First-principles data

Crystal & Case & Functional & Remark & Result \\
\hline
monoclinic P21/c Hf$_{0.5}$Zr$_{0.5}$O$_{2}$ with 3.12% cation-site Mg doping and 1.56% of O sites vacant for charge compensation & polar-phase (001) in-plane lattice, ε$_{∥}$ = 0%, this phase in its lowest-energy epitaxial orientation, single quasirandom Zr$_{16}$Hf$_{15}$MgO$_{63}$ supercell & r2SCAN+rVV10 & - & mean Born effective charge on Mg atoms 2.26 e; mean Born effective charge on Hf atoms 5.14 e; mean Born effective charge on Zr atoms 5.23 e; mean Born effective charge on O atoms -2.59 e \\
t-ZrO$_{2}$:Mg (P42/nmc) with 6.25% Mg on the cation sublattice and 3.12% charge-compensating V_O on the O sublattice & polar-phase (111) in-plane lattice, ε$_{∥}$ = 0%, this phase in its lowest-energy epitaxial orientation, single quasirandom Zr$_{30}$Mg$_{2}$O$_{62}$ supercell & r2SCAN+rVV10 & - & mean Born effective charge on Mg atoms 2.27 e; mean Born effective charge on Zr atoms 5.34 e; mean Born effective charge on O atoms -2.66 e \\
monoclinic (P21/c) ZrO2 with Mg on 3.12% of the cation sites and compensating vacancies on 1.56% of the O sites & clamped to the polar phase's (111) plane at +2% biaxial strain, in its own lowest orientation, one quasi-random Zr31MgO63 cell & r2SCAN+rVV10 & - & mean Born effective charge on Mg atoms 2.30 e; mean Born effective charge on Zr atoms 5.28 e; mean Born effective charge on O atoms -2.64 e \\
polar orthorhombic (Pca21) HfO2 with Mg on 3.12% of the cation sites and compensating vacancies on 1.56% of the O sites & (111) film at +2% biaxial strain, one quasi-random Hf31MgO63 cell & r2SCAN+rVV10 & - & mean Born effective charge on Mg atoms 2.26 e; mean Born effective charge on Hf atoms 5.16 e; mean Born effective charge on O atoms -2.58 e \\
t-HfO$_{2}$:Mg (P42/nmc) with 3.12% Mg on the cation sublattice and 1.56% charge-compensating V_O on the O sublattice & cell and ions relaxed to zero stress, single Hf$_{31}$MgO$_{63}$ SQS cell & r2SCAN+rVV10 & the tetragonal cell is distorted, and is tetragonal only on average; the cell is held, and may deform if free & mean Born effective charge on Mg atoms 2.28 e; mean Born effective charge on Hf atoms 5.22 e; mean Born effective charge on O atoms -2.61 e \\